Task: estimate the MACE-MPA-0 (machine-learned potential) result for Ru substituting for Sn in rhombohedral CaSnO<sub>3</sub> in R-3 (1 of 8 replaced).
Answer: substitutional energy 2.87 eV